First-principles data

We ran LDA on r²SCAN+rVV10 geometries on an unsupported (100) nanosheet comprising 6 cationic layers of orthorhombic Pca21-HfO2 (biaxially strained by +3%, bare surfaces, polar axis [001]) (remark: not checked against measurements) and found that its relative energy of the identically strained bulk counterpart (unstrained monoclinic P21/c bulk taken as zero) is 172.0 meV per cation.
When an unsupported 6-cation-layer ZrO2 (100) slab cleaved from the centrosymmetric orthorhombic Pbcn phase (indexed with a = 5.0 Å, b = 5.6 Å, c = 5.2 Å, clean slab biaxially strained by -1.5%) is calculated with PBEsol on r²SCAN+rVV10 geometries (remark: not checked against measurements), the relative energy of the identically strained bulk counterpart (unstrained monoclinic P21/c bulk taken as zero) is 161.3 meV per cation.
We ran r²SCAN+rVV10 on an unsupported (001) nanosheet comprising 6 cationic layers of orthorhombic Pca21-Hf0.5Zr0.5O2 (polar axis c, Hf and Zr in alternate planes, at -3% biaxial strain, bare, faces named by its polarization as cut) (remark: not checked against measurements) and found that its relative energy of the identically strained bulk counterpart (unstrained monoclinic P21/c bulk taken as zero) is 136.7 meV per cation.